DFT results

hybrid DFT (HSE06) gives Ti₃Zn₂Cd in Cmmm (cell parameters taken from Ti₃Zn₂Ga) (remark: without LO-TO splitting) a highest Γ-point phonon frequency of 285 cm⁻¹.

HSE12s predicts that NiCu₂Sn₂ in P-6m2 (cell parameters taken from PdCu₂Sn₂) (remark: without LO-TO splitting) has a highest Γ-point phonon frequency of 182 cm⁻¹.

DFT (r2SCAN) gives LiVCoAl in F-43m (under biaxial strain of +2.4% in the (001) plane, other dimensions fixed) (remark: without LO-TO splitting) a highest Γ-point phonon frequency of 511 cm⁻¹.

DFT (r2SCAN) predicts that MoFe₄ in I4/m (remark: doubtful; without LO-TO splitting) has a highest Γ-point phonon frequency of 308 cm⁻¹.

DFT (r2SCAN) gives Cs₂TiSe₃ in Cmcm (remark: without LO-TO splitting) a highest Γ-point phonon frequency of 354 cm⁻¹.

DFT (PBEsol) predicts that Ag₂AlBS₄ in I-4 (under biaxial strain of +1.5% in the (001) plane, other dimensions fixed) (remark: without LO-TO splitting) has a highest Γ-point phonon frequency of 592 cm⁻¹.

MACE-MPA-0 (machine-learned potential) predicts that HgCd₃S₂Te₂ in P3m1 (remark: without LO-TO splitting) has a highest Γ-point phonon frequency of 246 cm⁻¹.

DFT (r2SCAN) gives ordered Mo₀.₇₅W₀.₂₅N in P-6m2 (+0.8% uniaxial strain parallel to [11-20]) (remark: without LO-TO splitting) a highest Γ-point phonon frequency of 590 cm⁻¹.

DFT (r2SCAN) gives VRu₃ in P6₃/mmc (remark: without LO-TO splitting) a highest Γ-point phonon frequency of 250 cm⁻¹.

DFT (r2SCAN) gives MgCd₂HgS₄ in P3m1 (remark: without LO-TO splitting) a highest Γ-point phonon frequency of 357 cm⁻¹.

PET-OMat-S (machine-learned potential) predicts that InBiO₂ in P6₃/mmc (under biaxial strain of -3.6% in the (11-20) plane, other dimensions fixed) (remark: without LO-TO splitting) has a highest Γ-point phonon frequency of 584 cm⁻¹.

hybrid DFT (HSE06) predicts that Au4In7Cu in P-43m (remark: without LO-TO splitting) has a highest Γ-point phonon frequency of 159 cm⁻¹.